At the r2SCAN meta-GGA level, Ru2Zn3 (space group P4132, #213) shows a calculated bandgap of 0.0 eV.

At the HSE06 hybrid DFT level, Cs3FeS3 (space group Cmce, #64) shows a calculated bandgap of 2.8 eV.

According to HSE06 hybrid DFT, BiCu2AlS4 (space group I-42m, #121) has a calculated bandgap of 1.2 eV.

According to HSE06 hybrid DFT, K2Co3AcF12 (space group R-3) has a calculated bandgap of 0.0 eV.

According to HSE06 hybrid DFT, K3Ba2NpO6 (space group C2/m, #12) has a calculated bandgap of 3.1 eV.

At the HSE06 hybrid DFT level, FeSn(BO3)2 (space group P-1, #2) shows a calculated bandgap of 3.0 eV.

At the HSE06 hybrid DFT level, Sn2SeI2 (space group R-3m) shows a calculated bandgap of 1.1 eV.

At the HSE06 hybrid DFT level, Rb2ZrAs2S6 (space group P-3) shows a calculated bandgap of 2.5 eV.

At the HSE06 hybrid DFT level, Li2YScPd2Sn2 (space group P-4m2, #115) shows a calculated bandgap of 0.4 eV.

According to HSE06 hybrid DFT, A-site-ordered BaNdMn2O6 (remark: 4f levels left out) has a calculated bandgap of 0.0 eV.

According to HSE06 hybrid DFT, Sr3Ta2O2N4 (space group I4/mmm, #139) has a calculated bandgap of 0.2 eV.

According to HSE06 hybrid DFT, Cs2RbYF6 (space group P-1, #2) has a calculated bandgap of 8.4 eV.

At the HSE06 hybrid DFT level, CuMnVS4 (space group Imma, #74) shows a calculated bandgap of 0.0 eV.

According to HSE06 hybrid DFT, CuHgCr4S8 (space group F-43m, #216) has a calculated bandgap of 0.0 eV.

According to r2SCAN meta-GGA, Mg2RhAg2 (space group Cmmm, #65) has a calculated bandgap of 0.0 eV.

At the HSE06 hybrid DFT level, C7H4CuN4O3 (space group P-1, #2) shows a calculated bandgap of 2.5 eV.